Calculated properties

1. 4H-SiC, C self-interstitial complexed with P incorporated on the Si sublattice, 4H polytype, charge 0, spin 1/2, on the hexagonal site of Si, about Cs symmetry, nucleus: C with 1 P at 1.80 Å and 3 Si at 1.88 to 1.93 Å, 2.84 Å from the atom with the most spin, mean of 2 alike: PBEsol on HSE06 geometries A_iso(¹³C) 33.0 MHz, anisotropic ¹³C HFC A_aniso (A∥ = A_iso + 2A_aniso) 2.83 MHz, local spin population from Voronoi analysis 0.030 electrons